DFT results

K₃Ni₂TaO₆ (1 1 0) surface in C2/m, monoclinic by r²SCAN+U -> surface energy 0.6 J/m²
ordered CoAs₀.₅P₁.₅ (1 0 0) surface in P2₁, monoclinic, spin polarisation off by r2SCAN -> surface energy 1.2 J/m²
Ca₃HgO₂(O₂)₂ (1 0 -1) surface in C2, monoclinic by r2SCAN -> surface energy 0.5 J/m²
NaBa₂AlO₄ (1 1 1) surface in Cmc2₁, orthorhombic by r2SCAN -> surface energy 0.6 J/m²
Mg₂Zn₂₂S₂₃ (1 0 -1) surface in Pm, monoclinic by r2SCAN -> surface energy 0.6 J/m²
LiSr₂Mg₂AlN₄ (1 0 1) surface in P2₁/m, monoclinic by r2SCAN -> surface energy 1.0 J/m²
defect chalcopyrite HgGa₂S₄ (1 0 0) surface in I-4, tetragonal by r²SCAN+rVV10 -> surface energy 0.6 J/m²
CNS2F5 in P-1, (110) surface by r²SCAN+rVV10 -> surface energy 0.1 J/m²
Tb₃Au₃GeSb₃ (11-20) surface in R3c, rhombohedral by r2SCAN (remark: perhaps lowered by a distortion) -> surface energy 0.9 J/m²
Nb2PSe2 in P21/m, (20-1) surface by r2SCAN -> surface energy 0.6 J/m²
In₄Sn₃Ta₃S₂₀ (0 0 1) surface in Pm, monoclinic by r2SCAN -> surface energy 0.0 J/m²
Ti₂TcFe (2 0 1) surface in P4/mmm, tetragonal by r2SCAN -> surface energy 2.7 J/m²